First-principles data

According to r²SCAN+rVV10, CaSiO3(0 0 1) in P2_1/c has an ionisation potential from a semi-local functional of 7.42 eV and a semi-local DFT electron affinity (EA) of 1.72 eV.

At the r²SCAN level, Ti5AuN4(0001) in P6_3/mmc shows an electron work function of 3.95 eV.

According to r²SCAN, Al2BaGeS6 in P1 has a ρ_calc of 3.22 g/cm³, a formation energy with respect to competing phases of 6 meV per atom and a crystal binding energy relative to isolated atoms of 4.41 eV/atom.

According to HSE06, SrSnO3 in P63/mmc has a computed VBM–CBM gap of 2.90 eV. When SrSnO3 (Pnma) is measured, the band gap is 4.0 eV (approximate value).

According to r²SCAN+rVV10, ReO2F3 in Cmce has a net spin moment of 0.00 μ_B/atom.

At the r²SCAN level, Pr3Cu4Sn4 in Immm (remark: 4f moments left out) shows a net spin moment of 0.00 μ_B/atom.

According to r²SCAN+rVV10, ZnKPO4 in Pna2_1 has a ρ_calc of 3.34 g/cm³, a formation energy with respect to competing phases of 10 meV per atom and a crystal binding energy relative to isolated atoms of 4.84 eV/atom.

At the r²SCAN level, HfYN2 in R-3m shows a bulk modulus of 221 GPa.

At the r²SCAN, against HSE06's band edges level, interstitial chlorine (Cl_{i}) in triclinic CaSi2O5 shows a donor depth below Ec of 4.43 eV, an acceptor level above the VBM of 2.50 eV and a depth ΔE of the deepest defect level from the closer of Ec and Ev of 2.50 eV.

According to r²SCAN, RhY2 in I4/mcm has a ρ_calc of 6.30 g/cm³, a formation energy with respect to competing phases of 60 meV per atom, a crystal binding energy relative to isolated atoms of 5.17 eV/atom and a D(EF) of 1.01 per eV per atom.

At the r²SCAN level, Ni3Si4(2 0 -1) in C2/m shows a H2S adsorption energy ΔE_ads in the molecular state from r2SCAN of -0.29 eV.

According to r²SCAN, Sc7Ag8PrBa16O32(1 1 1) in I4/mmm has a surface energy per unit area of 0.82 J m-2.